Computed values

We ran rSCAN on a sheet of Pb5SnSe6 in Amm2 (2 layers) and found that its calculated minimum vertical band gap is 1.234 eV. We ran rev-vdW-DF2 on a sheet of Nb2Sn3S6Se4 in Cm (2 layers) (remark: doubtful: the gap is so narrow that the bands may be crossed or inverted) and found that its calculated minimum vertical band gap is 0.276 eV. When the (010) surface of Ti2HgBr4 in C2/m (8.6 Å film) is calculated with r²SCAN, the calculated minimum vertical band gap is 0.300 eV. We ran MS-B86bl on the (010) surface of triclinic Y6NiBr10 in No. 2 (8.1 Å thin film) and found that its calculated minimum vertical band gap is 0.823 eV.